DFT results

Formula  Symmetry  Case  Method  Remark  ¹³⁹La isotropic hyperfine coupling constant [MHz]  Axial component T of the ¹³⁹La A-tensor (A∥ = a_iso + 2T) [MHz]
ordered Hf₀.₅Zr₀.₅O₂  Pc, no. 7  pair made of Sc on the Hf site and La on the Hf site, polar orthorhombic phase, Hf and Zr in alternate (001) planes, charge -1, spin 1/2, about C1 symmetry, nucleus: La with 8 O at 2.30 to 2.94 Å, part of the defect, 2.31 Å from the atom with the most spin  r2SCAN on HSE06 geometries  this charge is never the stable one; the isotropic part lacks core polarization  143  48.6
hexagonal La₂O₃  -  pair made of H in an interstitial position and N on the O site, charge +1, spin 1/2, on the O site with 6 La at a mean 2.73 Å, about C1 symmetry, nucleus: La with 6 O at 2.30 to 2.78 Å and 1 N at 2.78 Å, 2.78 Å from the atom with the most spin  r2SCAN on HSE06 geometries  this charge is never the stable one; the isotropic part lacks core polarization  18.2  21.3
ZrSiO₄  I4₁/amd, no. 141  pair made of La on the Zr site and F on the O site, charge +1, spin 1/2, about C1 symmetry, nucleus: La with 7 O at 2.25 to 2.46 Å and 1 F at 2.41 Å, part of the defect, 4.87 Å from the atom with the most spin  PBEsol on HSE06 geometries  the defect's images may have set the spin's place; the isotropic part lacks core polarization  3.86  14.0